- AgInGa4Te8 in No. 5: r²SCAN+rVV10 B0 34 GPa
- PdRh3Te6 in No. 146: r2SCAN meta-GGA enthalpy of formation -0.39 eV atom⁻¹
- Pd13S3 in Fd-3m: r2SCAN meta-GGA 4d orbital population per Pd atom (occupied states) 9.3, barycentre of the filled part of the Pd 4d band referenced to the Fermi energy -2.62 eV, 3p orbital population per S atom (occupied states) 4.2, barycentre of the filled part of the S 3p band referenced to the Fermi energy -6.03 eV
- MnPuI6 in No. 162: HSE06 hybrid DFT magnitude of the largest Mn magnetic moment within atomic spheres 4.58 μ_B, magnitude of the largest Pu magnetic moment within atomic spheres 4.41 μ_B
- NaRh(CO3)2 in R-3: r2SCAN meta-GGA B0 78 GPa
- BaCaAu3 in No. 63: r2SCAN meta-GGA Vzz(Ba) -1.77 ×10²¹ V/m², asymmetry parameter of the electric field gradient at Ba 0.56, Ba NQCC (absolute value) 10.1 MHz, highest nuclear quadrupole resonance frequency of barium 5.30 MHz, Vzz(Ca) 0.78 ×10²¹ V/m², asymmetry parameter of the electric field gradient at Ca 0.17
- zirconolite (CaZrTi2O7) in No. 15: r2SCAN meta-GGA electron effective mass 5.60 m0
- Sr2ZrTaO6 in C2/m: r2SCAN meta-GGA λ at the reflectance dip 660 nm, reflectance at the local minimum of the reflection spectrum 1 %
- Ba4SrMo3O12 in No. 71: r²SCAN+U shifted to the HSE06 gap calculated energy difference ΔE (absorption onset minus band gap) 0.80 eV, lowest photon energy with direct absorption coefficient α_dir ≥ 10 μm⁻¹ 1.75 eV, optical absorption coefficient for vertical transitions at a wavelength of 589 nm 9.8 per μm, limiting efficiency of a 0.5-micrometre-thick solar cell based on the direct absorption spectrum 14.1 %
- Rb2Al2O(AsO4)2 in No. 2: r2SCAN meta-GGA ΔE(VB1–VB2) 0.00 eV
- TaV2W3 in No. 123: r2SCAN meta-GGA volume-normalized absorption cross section of a small nanosphere in water (400–700 nm) 12 μm²/μm³, volume-normalized absorption cross section of a small nanosphere in water (700–1350 nm) 4.8 μm²/μm³
- RbCoSbCl6 in No. 149: r²SCAN+U+rVV10 shifted to the HSE06 gap n(E ⊥ c) at 589 nm 1.93, RI at 589 nm (along c) 1.86
- YScNiRu in No. 216: r2SCAN meta-GGA N(EF) 0.34 per eV per atom
- C22H24Eu2O16 in No. 2: HSE06 hybrid DFT calculated band gap 2.50 eV
- CaAu2InAl in No. 129: r2SCAN meta-GGA B0 80 GPa
- Y3RuPt2 in No. 123: r2SCAN meta-GGA mean Y Bader volume 14.3 Å^3, mean Ru Bader volume 25.7 Å^3, mean Pt Bader volume 27.3 Å^3
- Am5Ru2O12 in No. 12: HSE06 hybrid DFT calculated energy gap for one spin direction 3.56 eV
- AgPdAsO6 in No. 163: r2SCAN meta-GGA 4d orbital population per Ag atom (occupied states) 9.2, centre of gravity of the occupied Ag 4d states with respect to the top of the valence band -3.52 eV, 4d orbital population per Pd atom (occupied states) 7.8, centre of gravity of the occupied Pd 4d states with respect to the top of the valence band -4.13 eV, 4s orbital population per As atom (occupied states) 0.7, centre of gravity of the occupied As 4s states with respect to the top of the valence band -9.48 eV
- MgAuZn4 in No. 63: r2SCAN meta-GGA mean Mg Bader volume 6.3 Å^3, mean Au Bader volume 23.5 Å^3, mean Zn Bader volume 16.8 Å^3
- TlCuNpS3 in No. 63, 237Np Mössbauer spectrum: r2SCAN meta-GGA δ(Np) relative to NpAl2 1 mm/s
- Ca2PtP in No. 38: r2SCAN meta-GGA enthalpy of formation -1.10 eV atom⁻¹
- PZT 50/50 (Pb2ZrTiO6) in No. 6: r2SCAN meta-GGA electron DOS effective mass 2.3 m0, CB effective density of states at 300 K 8.5e+19 cm^-3, energy difference between the first and second conduction bands 0.09 eV, mh 0.62 m0, hole density-of-states effective mass 0.71 m0, effective density of states at the valence band edge at 300 K 1.5e+19 cm^-3
- Bi(NO3)3 in No. 14: r²SCAN+rVV10 calculated minimum direct band gap 3.84 eV, calculated energy gap including spin-orbit interaction 3.51 eV
- C3H9ClOPdS in P21/c: r²SCAN+rVV10 Vzz(O) 15.3 ×10²¹ V/m², asymmetry parameter of the electric field gradient at O 0.06, O NQCC (absolute value) 9.46 MHz, highest nuclear quadrupole resonance frequency of oxygen 2.83 MHz, Vzz(S) -9.93 ×10²¹ V/m², asymmetry parameter of the electric field gradient at S 0.52